{"formula": "Rb2SiP4O13", "sg": "P-1, #2", "xc": "r²SCAN", "average Bader volume of Rb [Å^3]": 26.6, "average Bader volume of Si [Å^3]": 2.5, "average Bader volume of P [Å^3]": 2.8, "average Bader volume of O [Å^3]": 15.8}